W2MoVS8 in Pmm2 by r2SCAN+rVV10 -> electronic density of states near the Fermi level (within about 0.4 eV) 0.229 states/eV per atom
simple cubic Sb by DFT (LDA) -> electronic density of states near the Fermi level (within about 0.4 eV) 0.501 states/eV per atom